Computed values

Task: estimate the MACE-MPA-0+D3(BJ) (machine-learned potential) result for 1T-SnSe2 (P-3m1, no. 164) (-2.25% uniaxial strain along [0001], other dimensions held).
Answer: lowest optical phonon frequency at Γ (imaginary shown as negative) 120.2 cm⁻¹

Task: estimate the DFT-LDA result for GaAs (+4.5% uniaxial strain along [110], other dimensions held).
Answer: lowest optical phonon frequency at Γ (imaginary shown as negative) 249.2 cm⁻¹

Task: estimate the AM05 result for Ti2N2O (Cmc2_1, no. 36) (-1.5% biaxial strain in the (010) plane).
Answer: computed Eg 2.12 eV

Q: What does GGA-PBEsol give for an isolated sheet of Mo2WS6 (+2.4% biaxial strain in its plane)?
A: The average distance from each atom to its closest neighbor is 2.408 angstrom, the distance between the outermost atomic planes is 3.075 angstrom, the minimum first-shell distance around Mo is 2.407 angstrom and the largest Mo–ligand distance in the first coordination shell is 2.419 angstrom.